First-principles data

* IrN2 in Pa-3: r2SCAN meta-GGA formation enthalpy 0.5 eV/atom